Calculated properties

Q: What does r2SCAN meta-GGA give for ZrTi2CdIn2 in I4/mmm?
A: The volume is 19.8 Å³ per atom.

Q: What does r2SCAN meta-GGA give for Zn5Hg3S8 in P3m1?
A: The formation energy is -0.67 eV per atom.

Task: estimate the MACE-MPA-0 (machine-learned potential) result for monoclinic NaAgLi2ZrO4 in Cm, monoclinic.
Answer: formation energy -2.10 eV per atom

Q: What does DFT (PBEsol) give for tetragonal MgCdSn2P4 in I-4, tetragonal?
A: The volume is 24.9 Å³ per atom.